Computed values

InGaZnO4 in a low-density amorphous state at 5.53 g/cm³, O atom (neighbours Ga at 1.83 Å (which has 4 O), Ga at 1.92 Å (4 O), In at 2.06 Å (5 O); 1.38 Å from the defect) at an O vacancy (charge +2; the missing O was bonded to 1 In, 2 Ga and 1 Zn; nearest metals Ga at 2.1 Å, Ga at 2.2 Å, In at 2.5 Å, Zn at 2.8 Å and Ga at 3.7 Å) / LAK with a full core hole on r²SCAN geometries (remark: such values missed their lab check; a learned potential made the glass) / O K-edge absorption onset shift relative to the same atom without the defect: 0.53 eV / centre-of-gravity shift of the O K-edge absorption spectrum with respect to the same atom in the defect-free cell: 0.51 eV